First-principles data

formula & system & functional & remark & result \\
\hline
amorphous SiO$_{2}$ surface with an OH density of 4.1 nm⁻² & reaction O-[C3H9Si]* + Ru(dmpd)2 → O-Ru(dmpd)* + [C3H9Si]dmpd (Ru(dmpd)2 = bis(2,4-dimethylpentadienyl)ruthenium) at a full inhibitor layer of (dimethylamino)trimethylsilane (bound by SiMe3(NMe2) + H* → SiC3H9* + C2H7N; 2.8 per nm²), 1.45 nm² slab cell, gas phase at 10 Pa & transition-state theory on optB88-vdW//r2SCAN+rVV10 & not checked against measurements; from a constrained structure, not a true saddle; one patch of a glass that a learned potential made; the final products' energy is unknown; the slab has a lower form; with estimated vibrations & log10 of the net rate per site in s⁻¹, ignoring competing reactions (150 °C) -47.9; log10 of the net rate per site in s⁻¹, ignoring competing reactions (250 °C) -39.1; log10 of the net rate per site in s⁻¹, ignoring competing reactions (350 °C) -33.0 \\
bare (110) face of tungsten & reaction HexSH → C6H13S* + H* (by C-H scission; HexSH = hexanethiol), 1.13 nm² slab cell, gas phase at 10 Pa & transition-state theory on r2SCAN+rVV10 & this method missed its lab check on sticking probabilities; with estimated vibrations & log10 of the net rate per site in s⁻¹, ignoring competing reactions (150 °C) 4.4; log10 of the net rate per site in s⁻¹, ignoring competing reactions (250 °C) 4.3; log10 of the net rate per site in s⁻¹, ignoring competing reactions (350 °C) 4.3; log10 of the net rate per site in s⁻¹, ignoring competing reactions (450 °C) 4.3 \\
bare Ru(0001) & reaction [C5H6O2]H* + Hf(MeCp)2Me(OMe) → [C5H6O2]Hf(MeCp)2(OMe)* + CH4 (Hf(MeCp)2Me(OMe) = methoxo(methyl)bis(methylcyclopentadienyl)hafnium) at a full inhibitor layer of acetylacetone (enol) (bound by Hacac → C5H7O2* + ½ H2; 2.5 per nm²), 1.57 nm² cell, gas at 10 Pa & transition-state theory on optB88-vdW//r2SCAN+rVV10 & not checked against measurements; with estimated vibrations & log10 of the net rate per site in s⁻¹, ignoring competing reactions (150 °C) -4.0; log10 of the net rate per site in s⁻¹, ignoring competing reactions (250 °C) -4.1; log10 of the net rate per site in s⁻¹, ignoring competing reactions (350 °C) -4.1 \\
a-Si$_{3}$N$_{4}$ surface bearing 4.3 NH$_{2}$ groups and 4.3 NH groups per nm² & reaction N-H* + Ru(EtCp)2 → N-Ru(EtCp)* + EtCpH (Ru(EtCp)2 = bis(ethylcyclopentadienyl)ruthenium) at a full inhibitor layer of pivalic acid (bound by tBuCOOH + NH2* → C5H9O2* + NH3; 3.4 per nm²), less one molecule per cell,, 1.16 nm² slab cell, gas phase at 10 Pa & transition-state theory on r2SCAN+rVV10 & not checked against measurements; a higher saddle may lie on the way; its edge-sharing tetrahedra may be unusually reactive; one patch of a glass that a learned potential made; the slab has a lower form; with estimated vibrations & log10 of the net rate per site in s⁻¹, ignoring competing reactions (150 °C) -39.6; log10 of the net rate per site in s⁻¹, ignoring competing reactions (250 °C) -32.3; log10 of the net rate per site in s⁻¹, ignoring competing reactions (350 °C) -27.4 \\
amorphous Al$_{2}$O$_{3}$ surface with an OH density of 7.2 nm⁻² & reaction O-H* + Ru(tmm)(CO)3 → O-Ru(CO)3(tmm·H)* (Ru(tmm)(CO)3 = tricarbonyl(trimethylenemethane)ruthenium) at a full inhibitor layer of bis(dimethylamino)dimethylsilane (bound by SiMe2(NMe2)2 + H* → SiC4H12N* + C2H7N; 1.8 per nm²), less one molecule per cell,, 1.11 nm² slab cell, gas phase at 10 Pa & transition-state theory on r2SCAN+rVV10 & not checked against measurements; no saddle was found; one patch of a glass that a learned potential made; the product can fall back, so it assumes a further step that takes 1 s; the products lie above the transition state; the slab has a lower form; with estimated vibrations & log10 of the net rate per site in s⁻¹, ignoring competing reactions (150 °C) -14.3; log10 of the net rate per site in s⁻¹, ignoring competing reactions (250 °C) -14.2; log10 of the net rate per site in s⁻¹, ignoring competing reactions (350 °C) -14.2 \\